DFT results

r2SCAN ΔSCF predicts that a Zn atom (with a share of the trapped electrons; neighbours O at 1.94, 1.94 and 2.37 Å; nearest metal Ga at 2.36 Å; 1.82 Å from the defect) at an O vacancy with one H 4.0 Å away (charge -1; as H on metal; the missing O was bonded to 2 Ga and 2 Zn; the metals nearest to the vacant site are Ga at 1.3 Å, Zn at 1.8 Å, Zn at 2.0 Å, Zn at 3.1 Å and Ga at 3.6 Å) in amorphous In-Ga-Zn oxide (In:Ga:Zn = 1:3:6) (remark: not checked against measurements; a learned potential made the glass; metals trap two of the electrons, and in HSE06 such forms are almost never as stable as charge +1; includes a lasting rearrangement of the glass; without the cell's charged background, about 0.2 eV higher per unit of positive charge) has a Zn 2p XPS binding energy shift vs. the mean over Zn atoms in the defect-free film of 0.38 eV.